DFT results

## bare m-HfO₂(001) surface, surface Hf atom (bonded to 6 O, and to Cl of the adsorbate; 1.1 Å below the adsorbate-free surface's top heavy atom) beside intact adsorbed HfCl4, coverage 0.95 per nm²
r²SCAN ΔSCF on r²SCAN+rVV10 geometries results
remark: its lab check passed, but had no case like this; the surface is metastable, as it has a lower form; partly dissociated, with a bond stretched by over 18%; a bond of the surface opens; less sure for a transition metal in a compound
Hf 4f7/2 binding energy shift relative to the substrate peak: 0.16 eV
initial-state contribution to the Hf 4f7/2 core-level shift relative to the substrate peak: 0.06 eV
ΔBE_final(Hf 4f7/2) vs. substrate peak: 0.10 eV

## bare Si(111), with adatoms and rest atoms (2×2), Hf atom (bonded to 4 Cl, and to Si of the surface) of intact adsorbed HfCl4, coverage 0.65 per nm²
PBEsol ΔSCF on r²SCAN+rVV10 geometries results
remark: not checked against measurements; the real surface's full reconstruction is left out; partly dissociated, with a bond stretched by over 18%; at best metastable, as a reacted form is lower; less sure, as electrons probably drifted into a level that the hole pulls down; less sure for a transition metal in a compound
Hf 4f7/2 BE shift from Hf with 4 bonded Cl neighbors in HfCl₄ vapor: -2.53 eV

## hydroxylated monoclinic ZrO2(-111), with 4.5 bridging OH per nm², Hf atom (bonded to 3 N and 2 C, and to 2 O of the surface) of intact adsorbed HfCp(NMe2)3, coverage 0.75 per nm²
PBEsol ΔSCF on r²SCAN+rVV10 geometries results
remark: not checked against measurements; partly dissociated, with a bond stretched by over 18%; at best metastable, as a reacted form is lower; a bond of the surface opens; less sure for a transition metal in a compound
Hf 4f7/2 core-electron binding energy shift (ΔCEBE) from Hf attached to 3 N and 5 C in gaseous (C5H5)Hf[N(CH3)2]3: 0.17 eV